At the the learned potential PET-MAD, at its own relaxed structure and not DFT's level, RbAuSn3 (No. 194) shows a mean atomic volume of the MLFF-optimized structure of 29.38 Å^3/atom, a ML-potential energy of formation for structures optimised with the same potential of -0.046 eV per atom and a MLIP energy above competing phases (MLIP-relaxed structures) of 230 meV per atom.